Calculations on monoclinic MnFeCo₃PtNi₂ (P2/m, No. 10) with vdW-DF-cx (remark: doubtful: it includes the strain energy of another functional's geometry) yield a formation energy per atom of -0.02 eV atom⁻¹.
With hybrid DFT (HSE06), we obtain for tetragonal MgYPd₅AsP (P4mm, No. 99) (remark: doubtful: it includes the strain energy of another functional's geometry) a formation energy per atom of -0.99 eV atom⁻¹.
With DFT (r2SCAN), we obtain for MgCdZnSe3 (P3m1) a formation energy per atom of -1.00 eV atom⁻¹.
With DFT (PBEsol), we obtain for orthorhombic Eu₂Cu₃AuGe₄ (C222, No. 21) a formation energy per atom of -0.53 eV atom⁻¹.
Calculations on sulvanite Cu₃VS₄ (P4̄3m, No. 215) with MACE-MPA-0+D3(BJ) (machine-learned potential) yield a formation energy per atom of -0.60 eV atom⁻¹.
Calculations on tetragonal MgAg₂SiS₄ (I4̄2m, No. 121) with DFT-LDA (remark: doubtful: it includes the strain energy of another functional's geometry) yield a formation energy per atom of -0.71 eV atom⁻¹.
Calculations on RbCdSbBr2Cl4 (C2) with DFT (r2SCAN) yield a formation energy per atom of -1.35 eV atom⁻¹.
With r²SCAN+D3(BJ), we obtain for a sheet of IrNiSe4 (C2/m) (1 layer) a formation energy per atom of -0.18 eV atom⁻¹.
With DFT-LDA, we obtain for hexagonal NbMo₃Co₃ (P6̄m2, No. 187) (remark: doubtful: it includes the strain energy of another functional's geometry) a formation energy per atom of -0.08 eV atom⁻¹.
Calculations on tetragonal La₅As₄S (I4/mmm, No. 139) with hybrid DFT (HSE06) (remark: doubtful: it includes the strain energy of another functional's geometry) yield a formation energy per atom of -1.95 eV atom⁻¹.
With DFT (PBEsol), we obtain for hexagonal Y₂MnGa₃ (P6₃/mmc, No. 194) a formation energy per atom of -0.52 eV atom⁻¹.
With DFT (PBEsol), we obtain for trigonal Pd₂TeSe₆ (P3̄1m, No. 162) a formation energy per atom of -0.22 eV atom⁻¹.
Calculations on orthorhombic Bi₂TeO₅ (Aem2, No. 39) with optPBE-vdW (remark: doubtful: it includes the strain energy of another functional's geometry) yield a formation energy per atom of -1.36 eV atom⁻¹.
Calculations on NaLiMgCoF6 (R3) with RPA@r²SCAN yield a formation energy per atom of -3.01 eV atom⁻¹.
With MACE-MPA-0+D3(BJ) (machine-learned potential), we obtain for triclinic Al₃InGa₆P₁₀ (P1, No. 1) a formation energy per atom of -0.43 eV atom⁻¹.
With DFT (r2SCAN), we obtain for rhombohedral MnFe₅Ni (R3m, No. 160) a formation energy per atom of 0.10 eV atom⁻¹.
With DFT (PBEsol), we obtain for tetragonal GdYNb₂O₈ (I4̄m2, No. 119) a formation energy per atom of -3.17 eV atom⁻¹.
With MACE-MPA-0 (machine-learned potential), we obtain for Cu3In (I4/mmm) a formation energy per atom of 0.02 eV atom⁻¹.
With hybrid DFT (HSE06), we obtain for tetragonal La₂PdO₂ (I4/mmm, No. 139) (remark: doubtful: it includes the strain energy of another functional's geometry) a formation energy per atom of -2.61 eV atom⁻¹.
Calculations on cubic NbFe₂In (Fm3̄m, No. 225) with MS-PBEl (remark: doubtful: it includes the strain energy of another functional's geometry) yield a formation energy per atom of -0.01 eV atom⁻¹.
With DFT (PBEsol), we obtain for tetragonal W₄Pt₄Ag₃Au (I4mm, No. 107) a formation energy per atom of -0.14 eV atom⁻¹.
With SevenNet-l3i5 (machine-learned potential), we obtain for triclinic Mg₄Pb₄Te₃SSe₄ (P1, No. 1) a formation energy per atom of -0.75 eV atom⁻¹.
Calculations on In2CrAlO6 (R3) with DFT (r2SCAN) yield a formation energy per atom of -2.30 eV atom⁻¹.
With DFT (PBEsol), we obtain for rhombohedral Sr₃La₄O₉ (R3, No. 146) a formation energy per atom of -3.15 eV atom⁻¹.
Calculations on monoclinic Pb₃GeSi₁₄C₂ (Pm, No. 6) with PET-MAD-S 1.6 (machine-learned potential) yield a formation energy per atom of 0.37 eV atom⁻¹.
Calculations on tetragonal Hf₂Pt₂AlBi (I4̄2d, No. 122) with vdW-DF (remark: doubtful: it includes the strain energy of another functional's geometry) yield a formation energy per atom of -0.79 eV atom⁻¹.
With DFT (r2SCAN), we obtain for orthorhombic InGaO₃ (Cmc2₁, No. 36) (remark: doubtful: it includes the strain energy of another functional's geometry) a formation energy per atom of -1.91 eV atom⁻¹.
Calculations on tetragonal Ag₂CuInS₄ (I4̄, No. 82) with PET-OMAD-S (machine-learned potential) yield a formation energy per atom of -0.22 eV atom⁻¹.
With DFT (PBEsol), we obtain for LaLuCr2CSi2 (Cmcm) a formation energy per atom of -0.50 eV atom⁻¹.
Calculations on tetragonal Zr₄NiCu (I422, No. 97) with DFT-LDA (remark: doubtful: it includes the strain energy of another functional's geometry) yield a formation energy per atom of -0.22 eV atom⁻¹.
Calculations on tetragonal Fe₄Co₃PtNi₂ (P4mm, No. 99) with DFT (PBEsol) yield a formation energy per atom of 0.00 eV atom⁻¹.
With BEEF-vdW, we obtain for tetragonal Sc₅AuAl₄ (P4/mmm, No. 123) (remark: doubtful: it includes the strain energy of another functional's geometry) a formation energy per atom of -0.50 eV atom⁻¹.